First-principles data

indium gallium oxide (amorphous, 2 In per 1 Ga), In atom (bonded to 6 O; 2.63 Å from the defect) at interstitial H (charge +1; as a hydroxyl; nearest metals In at 2.5 Å, Ga at 2.6 Å, In at 2.6 Å, Ga at 2.8 Å and In at 2.8 Å); r2SCAN (remark: such values missed their lab check, which had only other elements; a learned potential made the glass; the sign means little, as η is near 1); ¹¹⁵In C_Q: 68 MHz; ηQ: 0.92
indium zinc oxide (amorphous, 5 In per 1 Zn), In atom (bonded to 5 O at 2.04 to 2.23 Å), quenched structure 4, no defects; r2SCAN (remark: such values missed their lab check, which had only other elements; a learned potential made the glass; the sign means little, as η is near 1); ¹¹⁵In C_Q: -327 MHz; ηQ: 0.96